Q: What does HSE06-D3(BJ)//r²SCAN+rVV10 give for the reaction NH2* → NH2(g) (desorption of a radical) at a surface C atom on otherwise H-terminated diamond (110) surface (a neighbouring C bears H, 1.07 nm² cell) (remark: not checked against measurements)?
A: The desorption energy is 3.21 eV.

Task: estimate the RPBE//r²SCAN+rVV10 result for the reaction Cl* → Cl(g) (desorption of a radical) at a surface C atom on otherwise H-terminated diamond (110) surface (a neighbouring C bears H, 1.07 nm² cell) (remark: not checked against measurements).
Answer: desorption energy 2.57 eV

Q: What does r²SCAN+rVV10 give for the reaction Cl* → Cl(g) (desorption of a radical) at a surface In atom on otherwise clean InSb(110) (a neighbouring Sb bears nothing, 1.80 nm² cell) (remark: not checked against measurements)?
A: The desorption energy is 2.76 eV.

Task: estimate the RPBE//r²SCAN+rVV10 result for the reaction Cl* → Cl(g) (desorption of a radical) at a surface As atom on otherwise clean InAs(001)-β2(2×4) (a neighbouring As bears nothing, the dimer is a top one, 2.96 nm² cell) (remark: not checked against measurements).
Answer: desorption energy 1.80 eV